Simulation summary

Cr1 F2 Mn1 O1 [P1] was studied in r²SCAN+U, where its density equals 4.19 g/cm^3 and its energy relative to competing phases equals 94 meV atom⁻¹.
Within r2SCAN, Ca2 Ge2 O8 [P1] is found to have a density of 3.60 g/cm^3 and an atomisation energy per atom of 4.93 eV atom⁻¹.
EuTa2S6 [P21/c] was studied in r2SCAN, where its density equals 5.65 g/cm^3, its energy relative to competing phases equals 5 meV atom⁻¹, its atomisation energy per atom equals 5.38 eV atom⁻¹ and its N(EF) equals 0.47 per eV per atom.
Within r²SCAN+rVV10, YAu3P2 [C2/m] is found to have a density of 10.09 g/cm^3, an energy relative to competing phases of 79 meV atom⁻¹, an atomisation energy per atom of 4.40 eV atom⁻¹ and a N(EF) of 0.15 per eV per atom.
Within r²SCAN+rVV10, Al1 In1 Nb1 Te5 [P1] is found to have a density of 5.57 g/cm^3, an energy relative to competing phases of 42 meV atom⁻¹, an atomisation energy per atom of 3.67 eV atom⁻¹ and a N(EF) of 0.06 per eV per atom.
Al1 Mg1 Nb1 O6 Zn1 [R3] was studied in r2SCAN, where its density equals 5.04 g/cm^3 and its atomisation energy per atom equals 5.77 eV atom⁻¹.
O5 Sr2 Te1 [P21/c] was studied in r2SCAN, where its density equals 5.31 g/cm^3, its energy relative to competing phases equals -8 meV atom⁻¹ and its atomisation energy per atom equals 4.85 eV atom⁻¹.
Within r2SCAN, Hf1 O4 W1 [P-421m] is found to have a density of 9.92 g/cm^3, an energy relative to competing phases of 57 meV atom⁻¹, an atomisation energy per atom of 7.18 eV atom⁻¹ and a N(EF) of 0.06 per eV per atom.